Computed values

Q: What does RPBE on rescaled r2SCAN geometries give for (111) cleavage through a layer of substitutional Sn on Cu sites in Cu in Fm-3m (Sn coverage of the plane 18.09 atoms nm⁻² or 1 per primitive 1×1 cell, no net cell charge, cleavage through a 2.06 Å interlayer gap) (remark: not checked against measurements)?
A: The change in the rigid work of separation per Sn atom (from the pure crystal's) is -0.50 eV, the peak traction (in rigid separation, estimated at r2SCAN's peak opening) is 6.30 GPa and the relative change in the peak traction (from the pure crystal's, estimated at r2SCAN's peak opening) is -63.6 %.